Nb2MoSe(001) slab in No. 129 by PBEsol -> surface energy 0.10 J/m²
Fe2Cr3O12 in No. 14, temperature: 300 by Boltzmann equation in r2SCAN -> mean width of the phonons, as a share of their frequency, at 300 K by the Boltzmann equation in r2SCAN 6.70 %, share of the lattice thermal conductivity that is tunnelling between modes at 300 K by the Boltzmann equation in r2SCAN 68.00 %
ordered NiIn0.5Ga0.5 in No. 25, compare: mixture by RPBE against the same mixture relaxed again -> energy in RPBE above the mixture of its competing phases 34 meV per atom
DyCoZn2 in R-3m by r2SCAN -> density 8.62 g/cm³, energy above competing phases 206 meV/atom
In3AsS2 in No. 71 by r2SCAN, from the Fermi surface -> mean plasma frequency 5.22 eV
Mg3Al3B10O in No. 160, spin-orbit: if heavy by r2SCAN -> phonon-limited resistivity at 300 K along the best direction in r2SCAN, with any correction for spin-orbit coupling 2.79 μΩ cm, ratio of the highest to the lowest resistivity by direction in r2SCAN, with any correction for spin-orbit coupling 290.59, phonon-limited resistivity at 77 K by Ziman's formula 0.11 μΩ cm, rise of the phonon-limited resistivity with temperature at 300 K in r2SCAN, with any correction for spin-orbit coupling 0.622 % per K, Drude lifetime of the electrons at 300 K in r2SCAN, with any correction for spin-orbit coupling 49.3 fs, plasma energy in r2SCAN, with any correction for spin-orbit coupling 4.87 eV
PtPaSe(001) slab in No. 129 by r2SCAN+rVV10 -> work function 4.49 eV
NaLa2BiSeS(01-12) slab in No. 164 by r2SCAN+rVV10 -> surface energy 0.71 J/m²
Fe5O6 in P-1 by r2SCAN+U with independent particles and r2SCAN+U's gap, at long wavelengths -> long-wave birefringence by independent particles 0.095, long-wave refractive index by independent particles 2.41
Ho2O2(SO4) in C2/c by HSE06 (remark: 4f levels left out) -> computed least direct gap 7.21 eV
KNaRuOsO6 in R-3 by r2SCAN+rVV10 -> shear modulus 47 GPa, Young's modulus 124 GPa
Mg3Hf2TiPt6(116) slab in No. 139 by r2SCAN -> work function 4.18 eV